First-principles data

Within HSE06, a neutral indium self-interstitial (In<sub>i</sub>) in tetragonal Ag1 In5 La1 in P4/mmm (28-atom cell, from the pure elements) (remark: doubtful: it includes the strain energy of another functional's geometry) is found to have a defect formation energy of 0.69 eV.
A neutral Rh-on-Nb antisite in NbRh5Si in P4/mmm (28-atom cell, from the pure elements) was studied in GGA-PBEsol, where its defect formation energy equals 2.80 eV.
A neutral zinc vacancy defect (VZn) in rhombohedral Mg4 Zn3 in R-3 (28-atom cell, Zn-rich) was studied in HSE06 (remark: doubtful: it includes the strain energy of another functional's geometry), where its defect formation energy equals 0.31 eV.
A neutral sulfur vacancy defect (VS) in orthorhombic Ni1 P1 S1 in Pca2<sub>1</sub> (24-atom cell, from the pure elements) was studied in optB88-vdW (remark: doubtful: it includes the strain energy of another functional's geometry), where its defect formation energy equals 2.24 eV.
Within MS-PBEl, a neutral magnesium-on-zinc antisite (MgZn) in monoclinic Mg8 Sr1 Zn4 in C2/m (26-atom cell, from the pure elements) (remark: doubtful: it includes the strain energy of another functional's geometry) is found to have a defect formation energy of 0.47 eV.
A neutral boron interstitial (B<sub>i</sub>) in rhombohedral Al8 Y1 Zr3 in R3m (36-atom cell, from the pure elements) was studied in MACE-MPA-0 (machine-learned potential), where its defect formation energy equals 1.75 eV.
A neutral selenium vacancy defect (VSe) in hexagonal ordered ScSe<sub>0.5</sub>S<sub>0.5</sub> in P6<sub>3</sub>/mmc (32-atom cell, from the pure elements) was studied in SOGGA (remark: doubtful: it includes the strain energy of another functional's geometry), where its defect formation energy equals 4.27 eV.
A neutral barium vacancy defect (VBa) in tetragonal Ba3 In4 Ir4 in I-42m (33-atom cell, from the pure elements) was studied in HSE06 (remark: doubtful: it includes the strain energy of another functional's geometry), where its defect formation energy equals 2.19 eV.
Within vdW-DF, a neutral platinum vacancy defect (VPt) (site 2 of 5) in orthorhombic Ag5 Pt7 in Pmm2 (36-atom cell, Pt-rich) (remark: doubtful: it includes the strain energy of another functional's geometry) is found to have a defect formation energy of 0.52 eV.
Within r²SCAN+D3(BJ), a neutral Y-on-Ba antisite in BaYAgSSe2 in Cmcm (36-atom cell, from the pure elements) (remark: doubtful: it includes the strain energy of another functional's geometry) is found to have a defect formation energy of 2.47 eV.
Within GGA-PBEsol, a neutral yttrium vacancy defect (VY) in trigonal Cu1 Sc1 Y1 in P31m (27-atom cell, from the pure elements) is found to have a defect formation energy of 2.79 eV.
A neutral carbon vacancy defect (VC) (site 3 of 3) in tetragonal C3 Hf1 N3 Ti5 in P4mm (48-atom cell, from the pure elements) was studied in MACE-MPA-0 (machine-learned potential), where its defect formation energy equals 1.35 eV.
A neutral palladium vacancy defect (VPd) (site 2 of 2) in hexagonal Fe1 Hf1 Pd6 in P6<sub>3</sub>/mmc (32-atom cell, from the pure elements) was studied in PET-OMat-S (machine-learned potential), where its defect formation energy equals 1.82 eV.
A neutral cesium vacancy defect (VCs) in tetragonal Bi2 Cs2 Lu2 S1 in I4/mmm (35-atom cell, from the pure elements) was studied in r²SCAN+SOC, where its defect formation energy equals 1.67 eV.
Within GGA-PBEsol, a neutral aluminum-on-antimony antisite (AlSb) (site 2 of 2) in rhombohedral ordered AlP<sub>0.25</sub>As<sub>0.25</sub>Sb<sub>0.5</sub> in R3m (32-atom cell, from the pure elements) (remark: doubtful) is found to have a defect formation energy of 1.84 eV.
Within AM05, a neutral tellurium vacancy defect (VTe) (next to 2 Cd and 2 Mg) in orthorhombic ordered Mg<sub>0.4</sub>Cd<sub>0.6</sub>Se<sub>0.4</sub>Te<sub>0.6</sub> in Imm2 (30-atom cell, from the pure elements) (remark: doubtful: it includes the strain energy of another functional's geometry) is found to have a defect formation energy of 2.97 eV.